First-principles data

With DFT-r2SCAN, we obtain for ordered Sn0.25Si0.75 (#115) a calculated bandgap of 0.4 eV.